{"compound": "ZB AlN containing 4.17% neodymium (cation basis)", "system": "unstressed, disorder represented by a single Al46Nd2N48 quasirandom cell", "method": "LDA", "remark": "not checked against measurements", "cell parameter a [Å]": 4.385}
{"compound": "gas-phase ligand exchange Ru(Me-amd)2(CO)2 + AlCl3 → Ru(Me-amd)Cl(CO)2 + Al(Me-amd)Cl2", "system": "Me-amd: N,N'-dimethylacetamidinate", "method": "transition-state theory with Eckart tunneling on PBE0-D3(BJ)//ωB97X-D3(BJ)", "remark": "not checked against measurements; in ωB97M-V at 300 °C it's limited by collisions, so only an upper bound; overstated, as the saddle lies below the reactants; the pair may be trapped as a complex", "log₁₀ of the second-order rate constant (cm³ molecule⁻¹ s⁻¹) in the infinite-pressure limit at 100 °C": -9.6, "log₁₀ of the second-order rate constant (cm³ molecule⁻¹ s⁻¹) in the infinite-pressure limit at 200 °C": -9.6, "log₁₀ of the second-order rate constant (cm³ molecule⁻¹ s⁻¹) in the infinite-pressure limit at 300 °C": -9.6, "log₁₀ of the second-order rate constant (cm³ molecule⁻¹ s⁻¹) in the infinite-pressure limit at 400 °C": -9.5}
{"compound": "O vacancy plus S close to the interface between Al2O3 and the (0001) face of GaN", "system": "Al2O3/GaN interface #1 (Ga-polar, (0001)), 0.8 Å on the amorphous Al2O3 side", "method": "r²SCAN", "remark": "one site in one model; includes a wider rearrangement of the stack; the same calculation in HSE06 missed its lab check", "thermodynamic charge transition level ε(+2/0) referenced to the GaN valence band maximum [eV]": 0.06}
{"compound": "rutile SnO2", "space_group": "P4_2/mnm", "system": "Pd_Sn, charge +1, spin 1/2, about C2v symmetry, nucleus: Sn with 6 O at 2.05 to 2.10 Å, 5.49 Å from the atom with the most spin, mean of 2 alike", "method": "r2SCAN on HSE06 geometries", "remark": "the isotropic part lacks core polarization", "isotropic ¹¹⁹Sn hyperfine coupling constant A_iso [MHz]": 40.6, "axial component b of the tin-119 hyperfine tensor (A∥ = A_iso + 2b) [MHz]": 1.28}
{"compound": "gaseous BH(OtBu)", "system": "name: (tert-butoxo)hydridoboron", "method": "G0W0@ωB97X-D3(BJ)//ωB97X-D3(BJ)", "remark": "not checked against measurements", "BE of occupied level 1 (levels counted from the highest, degeneracies grouped) [eV]": 7.7, "BE of occupied level 2 (levels counted from the highest, degeneracies grouped) [eV]": 11.7, "BE of occupied level 3 (levels counted from the highest, degeneracies grouped) [eV]": 11.9, "BE of occupied level 4 (levels counted from the highest, degeneracies grouped) [eV]": 12.1, "BE of occupied level 5 (levels counted from the highest, degeneracies grouped) [eV]": 13.0, "BE of occupied level 6 (levels counted from the highest, degeneracies grouped) [eV]": 13.2}
{"compound": "amorphous In-Zn oxide (In:Zn = 1:3)", "system": "Zn atom (bonded to 4 O and 1 H; to 5 O without the defect; 1.80 Å from the defect) at an O vacancy holding one H (charge -1; as H on metal; the missing O was bonded to 1 In and 3 Zn; nearest metals Zn at 1.9 Å, Zn at 2.1 Å, Zn at 2.1 Å, In at 2.2 Å and Zn at 3.1 Å)", "method": "r²SCAN", "remark": "not checked against measurements; a learned potential made the glass; it may ionize in a larger cell; metals trap two of the electrons, and in HSE06 such forms are almost never as stable as charge +1; without the cell's charged background, about 0.2 eV higher per unit of positive charge; with the core hole its sign may differ", "Zn 1s BE shift (initial state only) vs. mean Zn BE of the defect-free film [eV]": 0.64, "defect-induced initial-state shift in the Zn 1s binding energy of the same atom [eV]": 0.42}
{"compound": "an O vacancy in amorphous In-Ta oxide (In:Ta = 5:1)", "method": "DD-PBE0", "remark": "a learned potential made the glass; leaves out levels buried in the valence band; some of its traps are shallow in r2SCAN, and may ionise in a larger cell", "σ of the occupied KS defect level over sites, charge 0 [eV]": 0.52}
{"compound": "periclase (MgO)", "system": "Ni_i, at the energy minimum of the migration path", "method": "GGA-PBEsol", "remark": "a rival form or path lies close; the supercell may bias an open shell's anisotropy; not checked against measurements", "algebraically smallest eigenvalue of Pij, the elastic dipole tensor, in the +2 charge state with EF at the valence-band edge (positive if the crystal expands) [eV]": 22.4, "elastic dipole P_mid (intermediate eigenvalue, positive for outward expansion of the crystal), charge +2, EF = VBM [eV]": 23.3, "largest principal value of the elastic dipole tensor in charge state +2 with the Fermi level at the VBM (positive for lattice expansion) [eV]": 24.3}
{"compound": "pristine Pd(111)", "system": "surface Pd atom (bonded to 9 Pd, and to 2 C of the adsorbate; 0.2 Å above the adsorbate-free surface's top heavy atom) beside intact adsorbed hexafluoroacetylacetone (enol), adsorbed at an areal density of 0.95/nm²", "method": "r2SCAN on r2SCAN+rVV10 geometries", "Pd Bader charge (ground state) [e]": 0.06, "Bader charge of Pd with the core hole (hole charge included) [e]": 0.23}
{"compound": "amorphous form of InGaZnO4", "system": "O atom (bonded to 1 In, 1 Ga and 1 Zn; 3.30 Å from the defect) at an O vacancy (charge +2; the missing O was bonded to 1 In, 1 Ga and 2 Zn; nearest metals Zn at 2.2 Å, Zn at 2.4 Å, Ga at 2.5 Å, In at 2.6 Å and Ga at 3.5 Å)", "method": "HSE06 on r2SCAN geometries", "remark": "such values missed their lab check; a learned potential made the glass; the sign means little, as η is near 1", "¹⁷O NMR quadrupolar coupling parameter C_Q [MHz]": 5.35}
{"compound": "CH2NH adsorbed on the (100) facet of NiAl with Al as the terminating layer", "method": "rev-vdW-DF2", "closest C(ads)–Al(surf) contact [Å]": 2.08, "closest N(ads)–Al(surf) contact [Å]": 1.96, "maximum C-H bond length within the adsorbate [Å]": 1.11, "r(C–N) within the adsorbate [Å]": 1.52, "r(N–H) within the adsorbate [Å]": 1.03}
{"compound": "interstitial H near the a-HfO2/a-Al2O3 interface", "system": "within amorphous Al2O3, 1.1 Å off interface 1, attached to 1 O in charge state q = +1, to 1 Al and 1 Hf in charge state q = -1", "method": "HSE06", "remark": "one site in one model; one charge is only metastable; its depth differs with its charge; this method missed its lab check; includes rebonding", "total mass-weighted displacement, +1/0 [amu^½ Å]": 18.0}